orthorhombic Ti4Ag3Au3 (space group Cmmm, orthorhombic) by MACE-MPA-0 (machine-learned potential) (remark: doubtful: the cell and its end members may not have kept one structure) → mixing enthalpy with respect to I4/mmm Ti2Au3 and I4/mmm Ti2Ag3 -25.33 meV/atom